Calculated properties

Task: estimate the HSE result for Br(Cl) (site 4 of 4) in triclinic W₂NCl₈ (P1̄, triclinic) (1 in 24).
Answer: D(E) averaged from about 0.4 eV below to about 0.4 eV above E_F 0.259 states/eV per atom

Q: What does GGA-PBEsol give for a (11-20) film of LaScP2 (about 12 Å thick (on the ordered crystal's own axes), with Y for the outermost La)?
A: The WF is 3.98 eV.